Computed values

HfO$_2$ (amorphous, 6.7 surface OH per nm²), surface O atom (bonded to H and 2 Hf, and to Zr of the adsorbate; 1.1 Å below the adsorbate-free surface's top heavy atom) beside the adsorbed product of the step O-H* + Zr(NMe2)4 → O-Zr(NMe2)3* + HNMe2, adsorbate coverage of 0.84 per nm² | PBEsol ΔSCF on r2SCAN+rVV10 geometries (remark: its lab check passed, but had no case like this; one small patch, and a learned potential made the glass; the product may have lower forms) | O 1s BE (vs. E$_{vac}$ of the adsorbate-free surface, one-point calibration to experiment): 536.80 eV | O 1s chemical shift referenced to the substrate's own O 1s line: 2.28 eV